We ran HSE06 ΔSCF on r²SCAN geometries on an O atom (neighbours Ga at 1.85 Å (which has 4 O), Ga at 1.88 Å (4 O), In at 2.12 Å (5 O); 3.12 Å from the defect) at an O vacancy (charge +2; the missing O was bonded to 1 In and 2 Ga; nearest metals Ga at 2.2 Å, In at 2.6 Å, Ga at 3.0 Å, Zn at 3.4 Å and In at 3.5 Å) in non-crystalline In–Ga–Zn oxide with [In]:[Ga]:[Zn] = 1:3:2 (remark: not checked against measurements; a learned potential made the glass; includes a lasting rearrangement of the glass; without the cell's charged background, about 0.2 eV higher per unit of positive charge) and found that its O 1s core-level binding energy shift relative to the O average in the defect-free film is 0.31 eV.